First-principles data

r2SCAN meta-GGA gives Al4InS7 (Pmn2_1, No. 31) a rms displacement at 298 K (In, a) of 0.133 Å, a rms displacement at 298 K (In, b) of 0.155 Å, a rms displacement at 298 K (In, c) of 0.140 Å, a rms displacement at 298 K (Al, a) of 0.104 Å, a rms displacement at 298 K (Al, b) of 0.105 Å and a rms displacement at 298 K (Al, c) of 0.102 Å. r²SCAN+rVV10 gives AlBr6Ir (C2, No. 5) a rms displacement at 298 K (Al, a) of 0.099 Å, a rms displacement at 298 K (Al, b) of 0.099 Å, a rms displacement at 298 K (Al, c) of 0.118 Å, a rms displacement at 298 K (Ir, a) of 0.086 Å, a rms displacement at 298 K (Ir, b) of 0.085 Å and a rms displacement at 298 K (Ir, c) of 0.103 Å. r2SCAN meta-GGA predicts that MgS (R3m) has a rms displacement at 298 K (Mg, c) of 0.115 Å. r2SCAN meta-GGA gives CaAu2(SO4)4 (C2/m) a rms displacement at 298 K (Ca, a) of 0.110 Å, a rms displacement at 298 K (Ca, b) of 0.105 Å, a rms displacement at 298 K (Ca, c) of 0.110 Å, a rms displacement at 298 K (Au, a) of 0.104 Å, a rms displacement at 298 K (Au, b) of 0.084 Å and a rms displacement at 298 K (Au, c) of 0.105 Å. r2SCAN meta-GGA predicts that AsO4Zr (Cm, No. 8) has a rms displacement at 298 K (Zr, a) of 0.070 Å, a rms displacement at 298 K (Zr, b) of 0.065 Å, a rms displacement at 298 K (Zr, c) of 0.078 Å, a rms displacement at 298 K (As, a) of 0.076 Å, a rms displacement at 298 K (As, b) of 0.074 Å and a rms displacement at 298 K (As, c) of 0.070 Å. r²SCAN+rVV10 gives AlPSSe3 (P1, No. 1) a rms displacement at 298 K (Al, a) of 0.104 Å, a rms displacement at 298 K (Al, b) of 0.106 Å, a rms displacement at 298 K (Al, c) of 0.105 Å, a rms displacement at 298 K (P, a) of 0.096 Å, a rms displacement at 298 K (P, b) of 0.099 Å and a rms displacement at 298 K (P, c) of 0.095 Å. r2SCAN meta-GGA gives Ta2O5 (ditantalum pentoxide) (Cm, No. 8) a rms displacement at 298 K (Ta, a) of 0.063 Å, a rms displacement at 298 K (Ta, b) of 0.062 Å, a rms displacement at 298 K (Ta, c) of 0.060 Å, a rms displacement at 298 K (O, a) of 0.081 Å, a rms displacement at 298 K (O, b) of 0.085 Å and a rms displacement at 298 K (O, c) of 0.077 Å. r2SCAN meta-GGA predicts that KH4C2PO6 (P2_1, No. 4) has a rms displacement at 298 K (O, a) of 0.163 Å, a rms displacement at 298 K (O, b) of 0.146 Å and a rms displacement at 298 K (O, c) of 0.148 Å. r²SCAN+U predicts that NbO6TaV2 (R3, No. 146) has a rms displacement at 298 K (Ta, c) of 0.056 Å, a rms displacement at 298 K (Ta, perpendicular to c) of 0.059 Å, a rms displacement at 298 K (Nb, c) of 0.057 Å, a rms displacement at 298 K (Nb, perpendicular to c) of 0.062 Å, a rms displacement at 298 K (V, c) of 0.065 Å and a rms displacement at 298 K (V, perpendicular to c) of 0.067 Å. r²SCAN+rVV10 predicts that BaGeAs2 (I-42d) has a rms displacement at 298 K (Ba, c) of 0.142 Å, a rms displacement at 298 K (Ba, perpendicular to c) of 0.115 Å, a rms displacement at 298 K (Ge, c) of 0.105 Å, a rms displacement at 298 K (Ge, perpendicular to c) of 0.101 Å, a rms displacement at 298 K (As, c) of 0.153 Å and a rms displacement at 298 K (As, perpendicular to c) of 0.101 Å. r²SCAN+rVV10 predicts that Mg3SSe2 (Cc, No. 9) has a rms displacement at 298 K (S, a) of 0.109 Å, a rms displacement at 298 K (S, b) of 0.108 Å and a rms displacement at 298 K (S, c) of 0.108 Å. r2SCAN meta-GGA predicts that orthorhombic Cu2GeSe3 (Imm2) has a rms displacement at 298 K (Cu, a) of 0.125 Å, a rms displacement at 298 K (Cu, b) of 0.125 Å, a rms displacement at 298 K (Cu, c) of 0.130 Å, a rms displacement at 298 K (Ge, a) of 0.096 Å, a rms displacement at 298 K (Ge, b) of 0.093 Å and a rms displacement at 298 K (Ge, c) of 0.098 Å. r2SCAN meta-GGA gives Ba4Nb2TeO12 (R3m) a rms displacement at 298 K (Ba, c) of 0.083 Å, a rms displacement at 298 K (Ba, perpendicular to c) of 0.083 Å, a rms displacement at 298 K (Nb, c) of 0.060 Å, a rms displacement at 298 K (Nb, perpendicular to c) of 0.065 Å, a rms displacement at 298 K (Te, c) of 0.057 Å and a rms displacement at 298 K (Te, perpendicular to c) of 0.055 Å. r²SCAN+U predicts that BaMnAsO6 (P312) has a rms displacement at 298 K (O, c) of 0.095 Å and a rms displacement at 298 K (O, perpendicular to c) of 0.093 Å. r2SCAN meta-GGA predicts that NaC2O3N2H3 (P2_1/m, No. 11) has a rms displacement at 298 K (O, a) of 0.122 Å, a rms displacement at 298 K (O, b) of 0.190 Å, a rms displacement at 298 K (O, c) of 0.106 Å, a rms displacement at 298 K (N, a) of 0.123 Å, a rms displacement at 298 K (N, b) of 0.161 Å and a rms displacement at 298 K (N, c) of 0.096 Å. r2SCAN meta-GGA gives NaSr3Be3(BO3)3F4 (R3m) a rms displacement at 298 K (B, c) of 0.088 Å, a rms displacement at 298 K (B, perpendicular to c) of 0.086 Å, a rms displacement at 298 K (O, c) of 0.124 Å, a rms displacement at 298 K (O, perpendicular to c) of 0.098 Å, a rms displacement at 298 K (F, c) of 0.106 Å and a rms displacement at 298 K (F, perpendicular to c) of 0.105 Å. r2SCAN meta-GGA predicts that Mg2RhIrO6 (R3) has a rms displacement at 298 K (Mg, c) of 0.075 Å, a rms displacement at 298 K (Mg, perpendicular to c) of 0.071 Å, a rms displacement at 298 K (Rh, c) of 0.052 Å, a rms displacement at 298 K (Rh, perpendicular to c) of 0.051 Å, a rms displacement at 298 K (Ir, c) of 0.050 Å and a rms displacement at 298 K (Ir, perpendicular to c) of 0.049 Å. r²SCAN+rVV10 gives As4CdIn4Se (R3m, No. 160) a rms displacement at 298 K (Cd, c) of 0.130 Å, a rms displacement at 298 K (Cd, perpendicular to c) of 0.148 Å, a rms displacement at 298 K (In, c) of 0.121 Å, a rms displacement at 298 K (In, perpendicular to c) of 0.118 Å, a rms displacement at 298 K (As, c) of 0.113 Å and a rms displacement at 298 K (As, perpendicular to c) of 0.112 Å. r2SCAN meta-GGA predicts that AgAsO2 (C2) has a rms displacement at 298 K (O, a) of 0.141 Å, a rms displacement at 298 K (O, b) of 0.114 Å and a rms displacement at 298 K (O, c) of 0.117 Å. r2SCAN meta-GGA predicts that C4TaTi3 (Cmmm, No. 65) has a rms displacement at 298 K (Ti, a) of 0.052 Å, a rms displacement at 298 K (Ti, b) of 0.051 Å, a rms displacement at 298 K (Ti, c) of 0.052 Å, a rms displacement at 298 K (Ta, a) of 0.047 Å, a rms displacement at 298 K (Ta, b) of 0.048 Å and a rms displacement at 298 K (Ta, c) of 0.046 Å. r²SCAN+rVV10 gives Nb3SeI3Br4 (P3m1) a rms displacement at 298 K (Br, c) of 0.116 Å and a rms displacement at 298 K (Br, perpendicular to c) of 0.108 Å. r²SCAN+rVV10 predicts that AgAlSnTe4 (I-4, No. 82) has a rms displacement at 298 K (Te, c) of 0.125 Å and a rms displacement at 298 K (Te, perpendicular to c) of 0.128 Å. r2SCAN meta-GGA gives Al5As3Se3 (Pmm2) a rms displacement at 298 K (Al, a) of 0.097 Å, a rms displacement at 298 K (Al, b) of 0.095 Å, a rms displacement at 298 K (Al, c) of 0.099 Å, a rms displacement at 298 K (As, a) of 0.089 Å, a rms displacement at 298 K (As, b) of 0.089 Å and a rms displacement at 298 K (As, c) of 0.090 Å. r2SCAN meta-GGA predicts that AgCr2O8Y (I-4m2, No. 119) has a rms displacement at 298 K (Ag, c) of 0.097 Å, a rms displacement at 298 K (Ag, perpendicular to c) of 0.113 Å, a rms displacement at 298 K (Y, c) of 0.072 Å, a rms displacement at 298 K (Y, perpendicular to c) of 0.085 Å, a rms displacement at 298 K (Cr, c) of 0.074 Å and a rms displacement at 298 K (Cr, perpendicular to c) of 0.090 Å. r2SCAN meta-GGA predicts that Ag3F7Ge (Cm, No. 8) has a rms displacement at 298 K (Ag, a) of 0.184 Å, a rms displacement at 298 K (Ag, b) of 0.185 Å, a rms displacement at 298 K (Ag, c) of 0.157 Å, a rms displacement at 298 K (Ge, a) of 0.132 Å, a rms displacement at 298 K (Ge, b) of 0.122 Å and a rms displacement at 298 K (Ge, c) of 0.133 Å. r2SCAN meta-GGA predicts that Cu2CdSnSe3S (Cm) has a rms displacement at 298 K (S, a) of 0.104 Å, a rms displacement at 298 K (S, b) of 0.112 Å and a rms displacement at 298 K (S, c) of 0.101 Å. r²SCAN+rVV10 gives AgGaTeSe (I212121) a rms displacement at 298 K (Ag, a) of 0.205 Å, a rms displacement at 298 K (Ag, b) of 0.174 Å, a rms displacement at 298 K (Ag, c) of 0.184 Å, a rms displacement at 298 K (Ga, a) of 0.123 Å, a rms displacement at 298 K (Ga, b) of 0.123 Å and a rms displacement at 298 K (Ga, c) of 0.117 Å. r2SCAN meta-GGA predicts that BiMgIO6 (P312) has a rms displacement at 298 K (O, c) of 0.091 Å and a rms displacement at 298 K (O, perpendicular to c) of 0.084 Å. r2SCAN meta-GGA predicts that AgCr2O8Sc (I-4m2, No. 119) has a rms displacement at 298 K (O, c) of 0.110 Å and a rms displacement at 298 K (O, perpendicular to c) of 0.124 Å. r2SCAN meta-GGA predicts that Cu2ZnSnSe3S (P1) has a rms displacement at 298 K (Sn, a) of 0.097 Å, a rms displacement at 298 K (Sn, b) of 0.097 Å, a rms displacement at 298 K (Sn, c) of 0.096 Å, a rms displacement at 298 K (Se, a) of 0.098 Å, a rms displacement at 298 K (Se, b) of 0.100 Å and a rms displacement at 298 K (Se, c) of 0.101 Å. r²SCAN+rVV10 gives CuMnRbTe2 (I-4m2, No. 119) a rms displacement at 298 K (Te, c) of 0.120 Å and a rms displacement at 298 K (Te, perpendicular to c) of 0.119 Å. r²SCAN+U gives Co3FeO8 (Cc) a rms displacement at 298 K (Co, a) of 0.054 Å, a rms displacement at 298 K (Co, b) of 0.054 Å, a rms displacement at 298 K (Co, c) of 0.065 Å, a rms displacement at 298 K (Fe, a) of 0.065 Å, a rms displacement at 298 K (Fe, b) of 0.065 Å and a rms displacement at 298 K (Fe, c) of 0.062 Å.